Calculated properties

According to r²SCAN+rVV10, As$_{2}$BCsRb$_{2}$ in C2/c, #15 has a formation energy per atom of -0.52 eV/atom.
At the r2SCAN level, B$_{2}$Co$_{5}$Sc$_{2}$Sn in P4/mbm, #127 shows a formation energy per atom of -0.41 eV/atom.
According to r2SCAN, Lu$_{2}$MoO$_{6}$ in C2/c, #15 has a formation energy per atom of -3.16 eV/atom.
According to r²SCAN+rVV10, Se$_{5}$TeTl$_{4}$ in I4/m, #87 has a formation energy per atom of -0.28 eV/atom.
According to r²SCAN+rVV10, Rb3Bi5Cu2S10 in Pnnm has a formation energy per atom of -0.71 eV/atom.
According to r2SCAN, BiMg$_{3}$Pt$_{12}$ in P4/mmm, #123 has a formation energy per atom of -0.49 eV/atom.
According to r2SCAN, CaGeS$_{2}$ in Pmc2$_{1}$, #26 has a formation energy per atom of -1.32 eV/atom.
At the r2SCAN level, AlHf$_{3}$Sb$_{2}$Zr$_{3}$ in P$\bar{6}$2m, #189 shows a formation energy per atom of -0.64 eV/atom.
At the r2SCAN level, Ca$_{3}$Pt$_{3}$Si in C2/m, #12 shows a formation energy per atom of -1.00 eV/atom.
At the r2SCAN level, Ir$_{2}$La$_{6}$NiRh in R3, #146 shows a formation energy per atom of -0.58 eV/atom.
According to r2SCAN, ScMgIrSn in F-43m has a formation energy per atom of -0.60 eV/atom.
At the r²SCAN+rVV10 level, Ag2ErTe4Tm in #35 shows a formation energy per atom of -1.06 eV/atom.
At the r2SCAN level, BaGa$_{2}$Mg$_{4}$ in Cmmm, #65 shows a formation energy per atom of -0.27 eV/atom.
According to r²SCAN+U+rVV10, BrCl$_{3}$V in P2$_{1}$/m, #11 has a formation energy per atom of -1.10 eV/atom.
At the r²SCAN+rVV10 level, Pt$_{2}$Rb$_{2}$RhS$_{4}$ in Fmmm, #69 shows a formation energy per atom of -0.81 eV/atom.
According to r²SCAN+rVV10, Ca$_{2}$MgTe$_{4}$Y in P2/m, #10 has a formation energy per atom of -1.56 eV/atom.
According to r2SCAN, K$_{3}$S$_{10}$V$_{5}$ in P1, #1 has a formation energy per atom of -1.29 eV/atom.
At the r²SCAN+rVV10 level, Cs$_{2}$Se$_{5}$Sn$_{2}$ in C2/c, #15 shows a formation energy per atom of -0.90 eV/atom.
At the r2SCAN level, Ba$_{5}$N$_{5}$Ta in Pbcm, #57 shows a formation energy per atom of -1.02 eV/atom.
At the r²SCAN+U+rVV10 level, Br$_{10}$Cu$_{3}$K$_{4}$ in I4/mmm, #139 shows a formation energy per atom of -1.13 eV/atom.
According to r²SCAN+rVV10, NbRb$_{3}$Se$_{2}$Te$_{2}$ in Fmm2, #42 has a formation energy per atom of -1.14 eV/atom.
At the r2SCAN level, Sr2Zn3Al in Fmmm shows a formation energy per atom of -0.24 eV/atom.
According to r²SCAN+rVV10, Tl5NpS4 in C2/m has a formation energy per atom of -0.83 eV/atom.
According to r2SCAN, Au$_{2}$Pd$_{6}$Ti in C2/m, #12 has a formation energy per atom of -0.35 eV/atom.